formula; symmetry; system; method; remark; result
elemental silver (Ag); No. 225; freestanding 1.19 nm thick membrane with (111) surface orientation, made, slab of 5 atomic layers, ordered F adlayer (6.9 atoms/nm²) on the top surface, 300 K, transport along [1-21]; PBEsol on rescaled r2SCAN geometries; not checked against measurements; "ballistic conductance per unit width 10.4 G₀/nm; conductance per unit cross-section in the ballistic limit 0.690 ×10¹⁵ S/m²; ballistic conductance per unit area normalised by its bulk value 0.779; fraction of bulk conductivity at the same constant scattering time 0.585; ballistic conductance normalized to the clean-film value in the same crystallographic direction 0.794"
nickel (Ni); No. 225; freestanding 0.73 nm thick membrane with (110) surface orientation, made, 6-atomic-layer film with current flowing along [001] at 300 K; RPBE on rescaled PBEsol geometries; not checked against measurements; "ballistic conductance per unit width 13.2 G₀/nm; conductance per unit cross-section in the ballistic limit 1.36 ×10¹⁵ S/m²; ballistic conductance per unit area normalised by its bulk value 0.770; fraction of bulk conductivity at the same constant scattering time 0.726; G↑/(G↑ + G↓) in the ballistic limit (↑ = majority spin) 32 %"
niobium disilicide (NbSi2); No. 180; freestanding 0.43 nm thick membrane with (10-11) surface orientation, made, 11 atomic layers, symmetric Si termination, as-cut d12 = 0.67 Å to the subsurface Si layer, T = 300 K, I ∥ [1-210]; RPBE on rescaled r2SCAN geometries; "not checked against measurements; the relaxation wasn't fully converged; functionals differ widely on its moments; very sensitive to the Fermi level"; "ballistic electrical conductance per unit width with a rigid -0.2 eV shift of the Fermi level 2.40 G₀/nm; ballistic electrical conductance per unit width with a rigid -0.1 eV shift of the Fermi level 2.10 G₀/nm; ballistic electrical conductance per unit width with a rigid +0.1 eV shift of the Fermi level 2.05 G₀/nm; ballistic electrical conductance per unit width with a rigid +0.2 eV shift of the Fermi level 1.88 G₀/nm"
iridium monosilicide (IrSi); No. 62; freestanding 1.25 nm thick membrane with (101) surface orientation, made, slab of 18 atomic planes cleaved to leave Ir 0.21 Å above the underlying Si plane on each face, conduction along [10-1] at 300 K; PBEsol + non-self-consistent spin-orbit coupling on rescaled r2SCAN geometries; "not checked against measurements; functionals differ widely on its moments"; "ballistic electrical conductance per unit width with a rigid -0.2 eV shift of the Fermi level 5.31 G₀/nm; ballistic electrical conductance per unit width with a rigid -0.1 eV shift of the Fermi level 5.02 G₀/nm; ballistic electrical conductance per unit width with a rigid +0.1 eV shift of the Fermi level 4.33 G₀/nm; ballistic electrical conductance per unit width with a rigid +0.2 eV shift of the Fermi level 4.33 G₀/nm"
tantalum arsenide (TaAs); No. 109; freestanding 4.1 nm thick membrane with (001) surface orientation, made, Ta-terminated upper face, dissimilar lower face, 28 atomic layers, 300 K, current flow along the in-plane <100> axis of lower conductance; PBEsol on rescaled r2SCAN geometries; "not checked against measurements; the relaxation wasn't fully converged"; "ballistic electrical conductance per unit width with a rigid -0.2 eV shift of the Fermi level 15.0 G₀/nm; ballistic electrical conductance per unit width with a rigid -0.1 eV shift of the Fermi level 13.1 G₀/nm; ballistic electrical conductance per unit width with a rigid +0.1 eV shift of the Fermi level 6.58 G₀/nm; ballistic electrical conductance per unit width with a rigid +0.2 eV shift of the Fermi level 6.39 G₀/nm"
rhodium metal (Rh); No. 225; freestanding 1.21 nm thick membrane with (110) surface orientation, made, slab of 9 atomic layers, ordered F adlayer (9.8 atoms/nm²) on the top surface, 300 K, transport along [001]; RPBE on rescaled r2SCAN geometries; "not checked against measurements; functionals differ widely on its moments"; "ballistic electrical conductance per unit width with a rigid -0.2 eV shift of the Fermi level 16.1 G₀/nm; ballistic electrical conductance per unit width with a rigid -0.1 eV shift of the Fermi level 17.2 G₀/nm; ballistic electrical conductance per unit width with a rigid +0.1 eV shift of the Fermi level 16.2 G₀/nm; ballistic electrical conductance per unit width with a rigid +0.2 eV shift of the Fermi level 18.5 G₀/nm"
tantalum disilicide (TaSi2); No. 180; freestanding 1.61 nm thick membrane with (10-10) surface orientation, made, 23 atomic layers, symmetric Si termination, as-cut d12 = 0.66 Å to the subsurface Si layer, T = 300 K, I ∥ [0001]; PBEsol on rescaled r2SCAN geometries; not checked against measurements; "ballistic conductance per unit width 5.98 G₀/nm; conductance per unit cross-section in the ballistic limit 0.289 ×10¹⁵ S/m²; ballistic conductance per unit area normalised by its bulk value 0.839; fraction of bulk conductivity at the same constant scattering time 0.296"
Al3Os2; No. 139; freestanding 1.76 nm thick membrane with (110) surface orientation, made, 8-atomic-layer film with current flowing along [1-10] at 300 K; RPBE on rescaled r2SCAN geometries; not checked against measurements; "ballistic electrical conductance per unit width with a rigid -0.2 eV shift of the Fermi level 13.7 G₀/nm; ballistic electrical conductance per unit width with a rigid -0.1 eV shift of the Fermi level 14.0 G₀/nm; ballistic electrical conductance per unit width with a rigid +0.1 eV shift of the Fermi level 9.29 G₀/nm; ballistic electrical conductance per unit width with a rigid +0.2 eV shift of the Fermi level 7.66 G₀/nm"
Al3Ni2; No. 164; freestanding 1.2 nm thick membrane with (11-20) surface orientation, made, 6-atomic-layer film with current flowing along [0001] at 300 K; RPBE on rescaled r2SCAN geometries; not checked against measurements; "ballistic electrical conductance per unit width with a rigid -0.2 eV shift of the Fermi level 10.3 G₀/nm; ballistic electrical conductance per unit width with a rigid -0.1 eV shift of the Fermi level 9.59 G₀/nm; ballistic electrical conductance per unit width with a rigid +0.1 eV shift of the Fermi level 8.35 G₀/nm; ballistic electrical conductance per unit width with a rigid +0.2 eV shift of the Fermi level 8.32 G₀/nm"
ditantalum nitride (Ta2N); No. 164; freestanding 0.44 nm thick membrane with (10-10) surface orientation, made, 5 atomic layers, symmetric Ta termination, as-cut d12 = 0.89 Å to the subsurface Ta layer, T = 300 K, I ∥ [1-210]; PBEsol on rescaled r2SCAN geometries; not checked against measurements; "ballistic conductance per unit width 7.61 G₀/nm; conductance per unit cross-section in the ballistic limit 1.33 ×10¹⁵ S/m²; ballistic conductance per unit area normalised by its bulk value 1.93; fraction of bulk conductivity at the same constant scattering time 1.27"
platinum dialuminide (PtAl2); No. 225; freestanding 3.15 nm thick membrane with (100) surface orientation, made, 21 atomic layers, Al-terminated on both sides, T = 300 K, transport along [011]; RPBE on rescaled r2SCAN geometries; not checked against measurements; "ballistic electrical conductance per unit width with a rigid -0.2 eV shift of the Fermi level 32.3 G₀/nm; ballistic electrical conductance per unit width with a rigid -0.1 eV shift of the Fermi level 31.6 G₀/nm; ballistic electrical conductance per unit width with a rigid +0.1 eV shift of the Fermi level 30.9 G₀/nm; ballistic electrical conductance per unit width with a rigid +0.2 eV shift of the Fermi level 31.7 G₀/nm"
ditantalum silicide (Ta2Si); No. 140; freestanding 1.17 nm thick membrane with (101) surface orientation, made, slab of 18 atomic planes cleaved to leave Ta 0.34 Å above the underlying Si plane on each face, conduction along [1-1-1] at 300 K; PBEsol on rescaled r2SCAN geometries; not checked against measurements; "ballistic electrical conductance per unit width with a rigid -0.2 eV shift of the Fermi level 5.08 G₀/nm; ballistic electrical conductance per unit width with a rigid -0.1 eV shift of the Fermi level 4.78 G₀/nm; ballistic electrical conductance per unit width with a rigid +0.1 eV shift of the Fermi level 4.55 G₀/nm; ballistic electrical conductance per unit width with a rigid +0.2 eV shift of the Fermi level 4.71 G₀/nm"